{"compound": "reaction Ru(chd)(CO)3(g) → Ru(s) + C6H6(g) + 3 CO(g) + H2(g)", "system": "chd: 1,3-cyclohexadiene", "method": "rev-vdW-DF2", "remark": "this method missed its lab check, putting depositions too far uphill", "electronic energy change of the reaction, ΔE [eV]": 2.60, "ΔG at 200 °C with each gas at 1 bar [eV]": -0.44, "ΔG at 300 °C with each gas at 1 bar [eV]": -0.99, "ΔG at 400 °C with each gas at 1 bar [eV]": -1.54}
{"compound": "the reaction Ir(MeCp)(chd)(g) + 3/4 HCHO(g) → Ir(s) + cyclo[C(CH2)CHCHCHCH](g) + C6H6(g) + 3/4 CH4(g) + 3/4 H2O(g)", "system": "chd: 1,3-cyclohexadiene", "method": "optB88-vdW//rev-vdW-DF2", "remark": "this method missed its lab check, putting depositions too far uphill", "electronic energy change of the reaction, ΔE [eV]": -1.24, "ΔG at 200 °C with each gas at 1 bar [eV]": -2.60, "ΔG at 300 °C with each gas at 1 bar [eV]": -2.86, "ΔG at 400 °C with each gas at 1 bar [eV]": -3.13}
{"compound": "reaction TaF5(g) + 5/2 [AlH(CH3)2]2(g) → Ta(s) + 1/2 Al(CH3)3(g) + 4 Al(CH3)2F(g) + 1/2 Al(CH3)F2(g) + 5/2 H2(g)", "method": "rev-vdW-DF2", "remark": "this method missed its lab check, putting depositions too far uphill", "electronic energy change of the reaction, ΔE [eV]": -0.17, "ΔG at 200 °C with each gas at 1 bar [eV]": -3.27, "ΔG at 300 °C with each gas at 1 bar [eV]": -3.88, "ΔG at 400 °C with each gas at 1 bar [eV]": -4.49}
{"compound": "reaction MoOCl4(g) + 2 CH3CH2OH(g) → Mo(s) + 2 CH3CHO(g) + 1/2 O2(g) + 4 HCl(g)", "method": "rev-vdW-DF2", "remark": "this method missed its lab check, putting depositions too far uphill", "electronic energy change of the reaction, ΔE [eV]": 4.98, "ΔG at 200 °C with each gas at 1 bar [eV]": 2.08, "ΔG at 300 °C with each gas at 1 bar [eV]": 1.59, "ΔG at 400 °C with each gas at 1 bar [eV]": 1.10}
{"compound": "the reaction 1/2 [RhCl3]2(g) + 1/2 B2H6(g) → Rh(s) + BCl3(g) + 3/2 H2(g)", "method": "RPBE//rev-vdW-DF2", "remark": "this method missed its lab check, putting depositions too far uphill", "electronic energy change of the reaction, ΔE [eV]": -2.76, "ΔG at 200 °C with each gas at 1 bar [eV]": -3.69, "ΔG at 300 °C with each gas at 1 bar [eV]": -3.84, "ΔG at 400 °C with each gas at 1 bar [eV]": -4.00}
{"compound": "reaction 1/2 [NiCl2]2(g) + 1/2 Si3H8(g) → NiSi(s) + 1/2 SiCl4(g) + 2 H2(g)", "method": "rev-vdW-DF2", "remark": "this method missed its lab check, putting depositions too far uphill", "electronic energy change of the reaction, ΔE [eV]": -3.76, "ΔG at 200 °C with each gas at 1 bar [eV]": -4.26, "ΔG at 300 °C with each gas at 1 bar [eV]": -4.35, "ΔG at 400 °C with each gas at 1 bar [eV]": -4.44}
{"compound": "reaction Mo((CH3)3CN)2(N(CH3)2)2(g) + 2 SiH3N(CH3)2(g) → MoSi2(s) + 2 CH3C(CH2)CH3(g) + 4 CH3NCH2(g) + 6 H2(g) + N2(g)", "method": "rev-vdW-DF2", "remark": "this method missed its lab check, putting depositions too far uphill", "electronic energy change of the reaction, ΔE [eV]": 5.13, "ΔG at 200 °C with each gas at 1 bar [eV]": -2.56, "ΔG at 300 °C with each gas at 1 bar [eV]": -3.90, "ΔG at 400 °C with each gas at 1 bar [eV]": -5.26}